Simulation summary

1. zinc-blende SnGe: PET-MAD-S 1.6 (machine-learned potential) energy relative to the P2/c structure -265.9 meV/atom
2. M'-YTaO4 (P2/c), started as Pc: r²SCAN energy relative to the P2/c structure 0.00 meV/atom
3. CoFe (Cmmm): PET-OMat-S (machine-learned potential) energy relative to the P2/c structure -15.69 meV/atom
4. YNbO4 (yttrium niobate) (P2/c), Pc starting geometry: WC energy relative to the P2/c structure 0.00 meV/atom